DFT results

| Compound | Symmetry | Case | Functional | Remark | Result |
|---|---|---|---|---|---|
| amorphous In-Ga-Zn oxide (In:Ga:Zn = 5:1:6) | - | O atom (bonded to 1 In, 1 Ga and 2 Zn at 1.91 to 2.22 Å), defect-free, quenched sample 1 | r2SCAN with semicore states | such values missed their lab check; a learned potential made the glass | oxygen-17 quadrupolar coupling C_Q 1.92 MHz |
| amorphous SiO2 with 4.1 OH per nm² | - | band of the C-H stretch of CH3 bonded to N (2 modes per cell) at the reacting site before the step O-H* + O-SiMe2(NMe2)* → (O)2SiMe2* + HNMe2 (earlier: SiMe2(NMe2)2 binds at O-H and loses NMe2 as HNMe2), 1.5 nm² cell | rev-vdW-DF2 | such values missed their lab check in r2SCAN+rVV10; one small patch, and a learned potential made the glass | harmonic freq. (intensity-weighted avg.) 2965 cm⁻¹ |
| an extra Cu atom in amorphous ZrSiO4 | - | charge +1, mean over cells | r2SCAN | not checked against measurements; a learned potential made the glass | E$_{m}$ (10 Å, from lowest-energy site) 1.33 eV |
| isolated neutral Hg–Tl diatomic system | - | lowest electronic state found, head-on collision, by centre-of-mass energy | scalar-relativistic MP2 | not checked against measurements | turning-point distance for a collision energy of 300 eV 1.071 Å |
| amorphous InGaZnO_x (In/Ga/Zn molar ratio 3/1/2) | - | O atom (bonded to 2 In and 1 Ga; 3.96 Å from the defect) at an O vacancy holding one H (charge +1; as H on metal; the missing O was bonded to 2 In and 1 Ga; nearest metals Ga at 1.8 Å, In at 2.2 Å, In at 2.4 Å, Ga at 3.4 Å and Zn at 3.5 Å) | r2SCAN | such values missed their lab check; a learned potential made the glass; the sign means little, as η is near 1 | oxygen-17 quadrupolar coupling C_Q -5.29 MHz; electric field gradient asymmetry parameter 0.96 |
| C-type Y$_{2}$O$_{3}$ | - | (N$_{\mathrm{O}}$–V$_{\mathrm{Y}}$) defect complex, in its lowest form at each charge | DD-r2SCAN | not checked against measurements | lowest principal value of the elastic dipole tensor for q = +2, E$_{F}$ = E$_{VBM}$ (positive = expansive) -0.8 eV; middle principal elastic dipole moment at charge +2, Fermi level at VBM (sign convention: positive expands the crystal) 3.4 eV; largest principal value of the elastic dipole tensor in charge state +2 with the Fermi level at the VBM (positive for lattice expansion) 6.0 eV |
| α-Ti | P63/mmc | In on Ti's site | PBEsol | this method missed its lab check | relaxation volume 3.8 Å³; slope of the defect formation energy versus biaxial strain in the (001) plane (tensile positive) -1 meV/%; ∂E$_{form}$/∂ε for [100] uniaxial loading with free lateral relaxation, tensile strain positive 0 meV/% |
| interstitial Mo in amorphous WN | - | relaxed from the largest voids, mean over sites | r2SCAN | a learned potential made the glass | Bader charge of Mo at the saddle point of the lowest-barrier hop 1.33 e; V$_{Bader}$(Mo) at the lowest-barrier saddle point 13.4 Å³; on-site magnetic moment of molybdenum at the saddle point of the lowest-activation-energy hop 0.2 μ_B; d$_{min}$(Mo–X), X = any atom, at the lowest-energy-barrier saddle point 2.00 Å |
| gas-phase reaction TiCl(NH2)3 → Ti(NH2)3 + Cl | - | - | ωB97M-V//PBE0-D3(BJ) | - | bond dissociation enthalpy, ΔH_298 428.4 kJ/mol; Gibbs free energy change of the reaction at 298 K and 1 bar 385 kJ/mol; Gibbs free energy change of the reaction at 500 K and 1 bar 356 kJ/mol; Gibbs free energy change of the reaction at 700 K and 1 bar 327 kJ/mol |
| bare Cu(111) | - | (cyclopentadienyl)tris(dimethylamido)hafnium adsorbed on a full inhibitor layer of 1,3-dimethylimidazol-2-ylidene (bound by IMe → C5H7N2* + ½ H2; 3.4 per nm²), 1.48 nm² cell, gas at 10 Pa | transition-state theory on optB88-vdW//r2SCAN+rVV10 | not checked against measurements; with estimated vibrations | log10 of the equilibrium site occupancy (fraction of sites) by the intact molecule at 250 °C, neglecting reactions -6.3 |
| amorphous In-Ga oxide (In:Ga = 1:1) | - | Ga atom (bonded to 4 O at 1.81 to 1.90 Å), defect-free, quenched sample 4 | HSE06 on r2SCAN geometries | such values missed their lab check; a learned potential made the glass | gallium-71 quadrupolar coupling C_Q -11.8 MHz |
| a-InGaZnO$_{4}$ at a low density of 5.24 g/cm³ | - | Ga atom (neighbours O at 1.83, 1.83 and 1.87 Å; H at 1.62 Å; nearest metal Ga at 3.03 Å; 1.62 Å from the defect) at an O vacancy holding one H (charge -1; as H on metal; the missing O was bonded to 2 In and 1 Ga; nearest metals Ga at 1.8 Å, In at 2.2 Å, In at 2.5 Å, Ga at 3.2 Å and In at 3.5 Å) | LAK on r2SCAN geometries | such values missed their lab check; a learned potential made the glass; metals trap two of the electrons, and in HSE06 such forms are almost never as stable as charge +1; includes a lasting rearrangement of the glass | gallium-71 quadrupolar coupling C_Q 9.8 MHz; electric field gradient asymmetry parameter 0.39 |
| Mo(CH$_{2}$CHCH$_{2}$)* + O* -> Mo(CH$_{2}$CCH$_{2}$)* + OH* on Mo (111) | - | - | harmonic transition-state theory on RPBE//rev-vdW-DF2 | - | log10 of the forward rate coefficient in s⁻¹ per surface site at 200 °C, for unit coverages of the reactants 2.0; log10 of the forward rate coefficient in s⁻¹ per surface site at 300 °C, for unit coverages of the reactants 3.8; log10 of the forward rate coefficient in s⁻¹ per surface site at 400 °C, for unit coverages of the reactants 5.2; base-10 logarithm of the per-site reverse rate constant in s⁻¹ at 300 °C and unit coverages 8.4 |
| gaseous Co2(CO)8 | - | name: dicobalt octacarbonyl | r2SCAN-D4//ωB97X-D3(BJ) | the double hybrid and the other functionals disagree | ionisation energy (vertical) 8.19 eV |
| a-Al$_{2}$O$_{3}$ with a surface OH coverage of 7.2 per nm² | - | Mo(CO)6 adsorbed on a full inhibitor layer of butylamine (bound by BuNH2 + OH* → C4H10N* + H2O; 3.6 per nm²), less one molecule per cell,, 1.11 nm² cell | transition-state theory on HSE06-D3(BJ)//r2SCAN+rVV10 | not checked against measurements; one patch of a glass that a learned potential made; the slab has a lower form; with estimated vibrations | molecular desorption activation energy from the local Arrhenius slope at 250 °C 0.59 eV; log10 of the rate constant for non-dissociative desorption in s⁻¹ at 150 °C 9.4; log10 of the rate constant for non-dissociative desorption in s⁻¹ at 250 °C 10.7; log10 of the rate constant for non-dissociative desorption in s⁻¹ at 350 °C 11.6 |
| amorphous Ga-Zn mixed oxide with a molar Ga-to-Zn ratio of 1:5 | - | Zn atom (bonded to 4 O; 3.75 Å from the defect) at an O vacancy holding one H (charge -1; as H on metal; the missing O was bonded to 4 Zn; nearest metals Zn at 1.4 Å, Zn at 1.6 Å, Zn at 1.8 Å, Zn at 2.2 Å and Zn at 3.6 Å) | HSE06 on r2SCAN geometries | such values missed their lab check; a learned potential made the glass; metals trap two of the electrons, and in HSE06 such forms are almost never as stable as charge +1; the sign means little, as η is near 1 | ⁶⁷Zn NMR quadrupolar coupling parameter C_Q 26.1 MHz |